With rVV10, we obtain for SrH₂S₂ [P3̄m1] a hole mass (harmonic mean over directions) of 0.787 m_e.
With r²SCAN+D4, we obtain for Bi₄SeS₃Cl₄ [Pm] a hole mass (harmonic mean over directions) of 0.950 m_e.